F4 O1 U1 (R3m) | DFT-r2SCAN (remark: signs depend on the cell's orientation) | second-order NLO tensor element d33: -3.35 pm/V | second-order NLO tensor element d31: -1.33 pm/V | second-order NLO tensor element d22: -0.03 pm/V
FeBr3 (R-3) | r²SCAN+U+rVV10 and HSE06 | largest ω_LO among the polar modes: 269 cm⁻¹